Crystal; System; Functional; Lowest q = 0 optical phonon frequency ν_opt (minus sign if imaginary) [cm-1]
Ge2PBr; two-dimensional (2D) nanosheet, strained +1% along both in-plane axes; MACE-MPA-0 (machine-learned potential); -45.13